{"compound": "Ta3Cr", "system": "(110)-oriented slab, ca. 9 Å thick", "method": "optPBE-vdW", "DOS within ~0.2 eV of EF [states/eV per atom]": 1.039}
{"compound": "YGa6(101) slab", "space_group": "P4/nbm, No. 125", "system": "11.6 Å thick film", "method": "HISS", "E_vac − EF [eV]": 4.11}
{"compound": "Ca5Ir3O12", "space_group": "P-62m, No. 189", "method": "DFT-LDA", "DOS within ~0.4 eV of EF [states/eV per atom]": 0.545}
{"compound": "Y2CdGe2", "space_group": "P4/mbm, No. 127", "method": "r2SCAN meta-GGA", "cell parameter a [angstrom]": 7.306, "cell length c [angstrom]": 4.190}
{"compound": "Zr2TiPdTe8", "system": "neutral antisite Ti on the Zr sublattice (Ti_Zr) (site 1 of 2) in a sheet, 36-atom supercell, referenced to the pure elements", "method": "HSE06 hybrid DFT", "remark": "doubtful: it includes the strain energy of another functional's geometry", "ΔEf [eV]": 0.80}
{"compound": "Bi2O2ClBr", "space_group": "P4mm, No. 99", "system": "two-dimensional structure, N = 2 layers", "method": "r2SCAN+rVV10", "remark": "doubtful", "valence band maximum below the vacuum level [eV]": 7.46}
{"compound": "PdSi3P4", "space_group": "I-42m", "system": "Ga substituting for Si (site 1 of 2), 1 in 12", "method": "MACE-MPA-0 (machine-learned potential)", "substitution energy E_sub [eV]": -0.50}
{"compound": "Y6BS5", "space_group": "C2/m", "system": "neutral S vacancy (site 2 of 3), 36-atom cell", "method": "HSE06 hybrid DFT", "DOS within ~0.4 eV of EF [states/eV per atom]": 0.291}